Simulation summary

first transition state in the aqueous cleavage of the Ge-Ge bond of Ge(GeH3)(OH)2-GeH3 (a cluster model of germanium) by water, 4 further explicit waters, in pure water, associative path; at this point: Ge-O forms and 2 H transfers
functional: ωB97M-V/SMD//B3LYP-D4
Ge-Ge Wiberg bond order (bond to the leaving group): 0.92
intrinsic atomic orbital charge on the central Ge: 0.93 e
intrinsic atomic orbital charge on the leaving Ge: 0.23 e
Ge-O Wiberg bond order (forming bond): 0.39